First-principles data

With r2SCAN, we obtain for one oxygen atom introduced into the amorphous Ti42Si8N50 structure (mean over sampled cells, zero-point vibrations neglected) (remark: not checked against measurements; the glass itself settled at a site, which makes this unsure; a saddle's energy may be too low, if the glass itself settled; a most stable site has a host atom moved to another place, and a lower one may have been missed; for H in metallic glasses such barriers are mostly above the measured ones; a learned potential made the glass) an activation energy for diffusion of 3.18 eV.
With r2SCAN, we obtain for an extra S atom in amorphous Ti37Al27C36 (in one cell, at the highest saddle of the easiest endless path, with nearby atoms Al 2.23, Al 2.33, Al 2.36, Ti 2.39, Ti 2.66 Å away, without zero-point energy) (remark: not checked against measurements; the glass itself settled at a site, which makes this unsure; a most stable site has a host atom moved to another place, and a lower one may have been missed; for H in metallic glasses such barriers are mostly above the measured ones; a learned potential made the glass) an activation energy for diffusion of 2.22 eV.
Calculations on one sulfur atom introduced into the amorphous Ta4N5 structure (in one cell, at the highest saddle of the easiest endless path, with nearby atoms N 1.96, Ta 2.40, Ta 2.46, Ta 2.47, Ta 2.76 Å away, without zero-point energy) with r2SCAN (remark: not checked against measurements; a most stable site has a host atom moved to another place, and a lower one may have been missed; for H in metallic glasses such barriers are mostly above the measured ones; a learned potential made the glass) yield an activation energy for diffusion of 3.95 eV.
Calculations on an extra Cl atom in amorphous Ta4N5 (in one cell, at the highest saddle of the easiest endless path, with nearby atoms Ta 2.36, N 2.38, N 2.43, N 2.52, N 2.52, Ta 2.58, Ta 2.63, Ta 2.99 Å away, without zero-point energy) with PBEsol on rescaled r2SCAN geometries (remark: not checked against measurements; a most stable site has a host atom moved to another place, and a lower one may have been missed; for H in metallic glasses such barriers are mostly above the measured ones; a learned potential made the glass) yield an activation energy for diffusion of 4.20 eV.
With RPBE on rescaled r2SCAN geometries, we obtain for one chlorine atom introduced into the amorphous Ta4N structure (in one cell, highest saddle point of the easiest endless diffusion path, with Ta neighbours at 2.26, 2.26, 2.40 and 2.44 Å, ZPE neglected) (remark: not checked against measurements; a most stable site has a host atom moved to another place, and a lower one may have been missed; for H in metallic glasses such barriers are mostly above the measured ones; a learned potential made the glass) an activation energy for diffusion of 2.48 eV.
With PBEsol on rescaled r2SCAN geometries, we obtain for one chlorine atom introduced into the amorphous Ru37Ta37N26 structure (in one cell, at the highest saddle of the easiest endless path, with nearby atoms Ru 2.23, Ru 2.26, Ta 2.37, Ta 2.40, Ru 2.48, Ta 2.90 Å away, without zero-point energy) (remark: not checked against measurements; a most stable site has a host atom moved to another place, and a lower one may have been missed; an unconverged hop may be higher; for H in metallic glasses such barriers are mostly above the measured ones; a learned potential made the glass) an activation energy for diffusion of 3.15 eV.
With r2SCAN, we obtain for one oxygen atom introduced into the amorphous Ta39Al14N47 structure (one cell, highest-energy saddle of the lowest-barrier percolating path, nearby atoms: Al 1.90 Å, Al 1.94 Å, Ta 1.99 Å, ZPE omitted) (remark: not checked against measurements; the glass itself settled at a site, which makes this unsure; a most stable site has a host atom moved to another place, and a lower one may have been missed; an unconverged hop may be higher; for H in metallic glasses such barriers are mostly above the measured ones; a learned potential made the glass) an activation energy for diffusion of 2.48 eV.
With PBEsol on rescaled r2SCAN geometries, we obtain for one oxygen atom introduced into the amorphous Ni55W45 structure (in one cell, at the highest saddle of the easiest endless path, with nearby atoms Ni 1.85, W 2.04, W 2.05, W 2.07, Ni 2.14, W 2.49 Å away, without zero-point energy) (remark: not checked against measurements; the glass itself settled at a site, which makes this unsure; a most stable site has a host atom moved to another place, and a lower one may have been missed; for H in metallic glasses such barriers are mostly above the measured ones; a learned potential made the glass) an activation energy for diffusion of 1.80 eV.
With PBEsol on rescaled r2SCAN geometries, we obtain for one chlorine atom introduced into the amorphous Ir45Ta55 structure (mean over sampled cells, zero-point vibrations neglected) (remark: not checked against measurements; the glass itself settled at a site, which makes this unsure; a most stable site has a host atom moved to another place, and a lower one may have been missed; an unconverged hop may be higher; a site's energy may be too low, if the glass itself settled; for H in metallic glasses such barriers are mostly above the measured ones; a learned potential made the glass) an activation energy for diffusion of 2.50 eV.
Calculations on an extra Ar atom in amorphous Ti35Al15N50 (in one cell, at the highest saddle of the easiest endless path, with nearby atoms Ti 2.20, Al 2.32, Ti 2.33, N 2.41 Å away, without zero-point energy) with RPBE on rescaled r2SCAN geometries (remark: not checked against measurements; a most stable site has a host atom moved to another place, and a lower one may have been missed; for H in metallic glasses such barriers are mostly above the measured ones; a learned potential made the glass) yield an activation energy for diffusion of 3.76 eV.
With PBEsol on rescaled r2SCAN geometries, we obtain for one boron atom introduced into the amorphous TaN structure (in one cell, at the highest saddle of the easiest endless path, with nearby atoms N 2.03, Ta 2.08, Ta 2.13, Ta 2.26, Ta 2.27, Ta 2.28, Ta 2.53 Å away, without zero-point energy) (remark: not checked against measurements; a most stable site has a host atom moved to another place, and a lower one may have been missed; for H in metallic glasses such barriers are mostly above the measured ones; a learned potential made the glass) an activation energy for diffusion of 3.53 eV.